DFT results

formula; symmetry; case; method; remark; result; measured
cubic P4 Tl1 Y3 Zn1; P4̄3m; at p = 2 GPa; BLYP; -; calculated minimum direct band gap 1.839 eV; -
orthorhombic Fe4 Ni1; Fmmm; -2% isotropic strain within the (001) plane; PBEsol; -; "maximum distance from Fe to its first-shell neighbors 2.433 angstrom; out-of-plane strain normal to (001) 1.557 %"; -
Mo; Im-3m; -; rSCAN; -; "second-order elastic constant C44 104.7 GPa; VRH Poisson's ratio 0.302; longitudinal acoustic velocity (polycrystalline average) 6.591 km/s; polycrystalline transverse sound velocity 3.511 km/s; Debye temperature derived from elastic moduli 467.2 K"; C44 109 GPa (bcc, single crystal, 300 K), Poisson's ratio 0.307, longitudinal speed of sound 6.3 km/s, transverse speed of sound 3350 m/s (298 K), Debye temperature 450 K (low-temperature value)
orthorhombic F1 Na2 Te2 Y1; Cmmm; -; r2SCAN; -; cell volume per atom 28.5 Å^3/atom; -
V2FeNiS2; Pm; -; PET-OMat-S (machine-learned potential); -; enthalpy of formation -0.36 eV/atom; -
orthorhombic Ge1 Ni4 Si1 Y1; Pnma; -; PBE; -; maximum local spin moment 0.000 μB; -
LiPbAlAs2; Pmmm; -; PBEsol; -; near-Fermi-level density of states (DOS, window half-width ≈ 0.2 eV) 0.478 states/eV per atom; -
Ta2WRu; P4/mmm; +3% uniaxial strain along [110]; r2SCAN; without LO-TO splitting; ω_max(Γ) 214 cm-1; -
monoclinic Fe1 Mg1 O2; C2/m; -; PBEsol; "not the ground state; doubtful"; near-Fermi-level density of states (DOS, window half-width ≈ 0.4 eV) 0.589 states/eV per atom; -
tin(II) sulfate (SnSO₄); -; 2D sheet, biaxial in-plane strain ε = -1%; HSE06@PBE; -; calculated minimum direct band gap 5.549 eV; -
zinc-blende CdS; F-43m; at 8 GPa; PBEsol; -; calculated minimum direct band gap 1.163 eV; CdS (sphalerite, F-43m) at ambient pressure: band gap 2.42 eV (298 K)
AgTaW2; Cmm2; -; PET-OMat-S (machine-learned potential); -; cell volume per atom 17.0 Å^3/atom; -